Simulation summary

At the r2SCAN ΔSCF on r2SCAN+rVV10 geometries level, a surface Ru atom (bonded to 9 Ru, and to Ru of the adsorbate; level with the adsorbate-free surface's top heavy atom; one of 3 alike) beside intact adsorbed (benzene)(1,3-cyclohexadiene)ruthenium on adsorbate-free Ru(0001) (θ = 0.99 nm⁻²) (remark: its lab check passed, but had no case like this; partly dissociated, with a bond stretched by over 18%) shows a Ru 3d5/2 BE (vs. EF, one-point calibration to experiment) of 279.75 eV, a Ru 3d5/2 core-level shift with respect to the substrate line of -0.24 eV, a ΔBE_initial(Ru 3d5/2) vs. substrate peak of -0.18 eV and a Ru 3d5/2 XPS shift due to final-state effects, measured from the substrate's own peak of -0.06 eV.